{"formula": "N1 O1 Y4", "sg": "F222", "xc": "SevenNet-0 (machine-learned potential)", "mixing energy relative to Y₂O and Y₂N in the I41/amd structure [meV per atom]": 24.50}